Calculated properties

Al2CS in P-3m1, element: C
functional: an NMR calculation (GIPAW in r²SCAN-L, calibrated on measured shifts)
mean isotropic ¹³C chemical shift δ_iso: 39.4 ppm